With BEEF-vdW, we obtain for Au3Cu5 (space group Cmmm) (pressure: 6 GPa) a DOS within ~0.2 eV of EF of 0.299 states/eV per atom.
With GFN1-xTB (tight binding), we obtain for RuNi3Si8 (space group Pm-3m) (+1.6% (001) biaxial strain) an energy relative to the unstrained structure of 0.718 meV atom⁻¹ and an avg. in-plane stress (+ = tension) of 0.559 GPa.
Calculations on Mo4C3 (space group R3m) with PET-OMat-S (machine-learned potential) yield an elastic stiffness constant C44 of 96.26 GPa, a Poisson's ratio (Hill) of 0.323, a longitudinal acoustic velocity (polycrystalline average) of 6.938 km/s, a S-wave velocity of the polycrystalline material of 3.548 km/s and a Debye temperature derived from elastic moduli of 527.8 K.
Calculations on CoNiTe2O2 (space group P4mm) (-1.2% (001) biaxial strain) with TASK yield a DOS within ~0.2 eV of EF of 0.553 states/eV per atom, a spin polarisation near the Fermi level of 2.73 % and a highest spin moment of any atom of 2.317 μ_B.
With hybrid DFT (HSE06), we obtain for HgCd2SSe2 (space group P3m1) a calculated VBM–CBM gap of 0.00 eV.
Calculations on GaAlSb2 (space group R3m) (at 4 GPa) with PET-OMAD-S (machine-learned potential) yield a cell volume per atom of 26.9 A^3/atom.
Calculations on NiCu4 (space group I4/m) (-2.4% biaxial strain in the (001) plane) with hybrid DFT (HSE06) (remark: without LO-TO splitting) yield an ω_max(Γ) of 244 cm⁻¹.
Calculations on NbSnS4 (space group P2/m) with HSE06+D3(BJ) yield a calculated VBM–CBM gap of 0.00 eV.
Calculations on TiCoGe (space group P-62m) ((0001) plane strained biaxially by +3.6%, remaining dimensions unchanged) with DFT (r2SCAN) (remark: doubtful) yield a softest optical mode frequency at q = 0 (negative if unstable) of 39.99 cm⁻¹.
With hybrid DFT (HSE06), we obtain for Mn2AlSi (space group P4/mmm) (remark: doubtful: the run may have ended in a false, metastable or unconverged electronic or spin state) an elastic stiffness constant C11 of -512.5 GPa, an elastic stiffness constant C12 of -427.2 GPa, an elastic stiffness constant C13 of -475.8 GPa and an elastic stiffness constant C33 of -173.4 GPa.
With DFT (PBEsol), we obtain for KLaIn2Br6 (space group R3) (remark: without LO-TO splitting) an ω_max(Γ) of 155 cm⁻¹.
Calculations on ZnSnSb2 (space group I-42d) (+1.2% biaxial strain in the (001) plane) with DFT (r2SCAN) yield an energy relative to the unstrained structure of 2.056 meV atom⁻¹ and an avg. in-plane stress (+ = tension) of 0.851 GPa.
Calculations on LaAuAs (space group P3m1) with DFT-LDA yield a cell volume per atom of 22.6 A^3/atom.
Calculations on Pd2AuIn4 (space group C2/m) (+1.5% [010]/[001] shear strain) with DFT (PBEsol) yield a DOS within ~0.2 eV of EF of 0.402 states/eV per atom, an energy relative to the unstrained structure of 0.748 meV atom⁻¹ and a shear stress of 0.541 GPa.
With hybrid DFT (HSE06), we obtain for BeMgZn2S4 (space group P-42m) (-1% biaxial strain in the (100) plane) a calculated direct band gap of 4.135 eV.
Calculations on Ga4SeSTe4 (space group P1) with DFT (r2SCAN) yield an average distance from S to its 2 nearest neighbors of 2.230 Å.